Within HSE06@PBE, GaAl2P3 in I-4m2 is found to have a calculated min. direct gap of 2.603 eV.